Calculated properties

DFT-HSE06 run on Mg2Zn2S3Te (P3m1), at 4 GPa (remark: without LO-TO splitting) finished: highest optical phonon frequency at Γ = 431 cm⁻¹
DFT-PBEsol run on Li2GeSe3 (Imm2), -1% biaxial strain in the (001) plane (remark: without LO-TO splitting) finished: highest optical phonon frequency at Γ = 370 cm⁻¹